With r2SCAN, we obtain for the oxygen vacancy near the interface of nitridation-treated SiO₂ on the polar surfaces of 4H-SiC (depth 5.4 Å in a-SiO₂ from interface 2, C-face 4H-SiC(000-1)/nitrided SiO₂, site bound to 2 Si) (remark: one site in one model; a metastable level in HSE06; a lower state of another sort isn't counted; the same calculation in HSE06 missed its lab check) a transition level above valence band of 4H-SiC (+1/0) of 0.02 eV.